{"formula": "copper form of gallium-substituted FER-type silica with 0 Ge", "xc": "r2SCAN-D4", "energy released on binding N₂ [kJ/mol]": 78.4, "energy released on binding CO₂ [kJ/mol]": 47.1, "volumetric mass density [g/cm³]": 1.98, "limiting pore aperture [Å]": 3.9}